We ran a mean-field microkinetic model on RPBE//rev-vdW-DF2 (worse than guessing on published processes) on ruthenium thermal ALD on the Ru(10-15) surface by alternating Ru(Me-amd)2(CO)2 and Si2H6 pulses (doses: 10 Pa for 2 s then 100 Pa for 10 s, with 5 s purges, Me-amd: N,N'-dimethylacetamidinate) (remark: this model missed its lab check; every site acts as a step edge in the model; the precursor already loosens a ligand as it lands; the model has no sink for the precursor's carbon, so any that stays limits growth; saturation is unsure, as dense layers rebuild the surface; unlimited, CVD-like growth from an endless supply of gas, with solid Ru2Si3 favoured) and found that its net GPC (Ru, 200 °C) is 4.1 atoms/nm².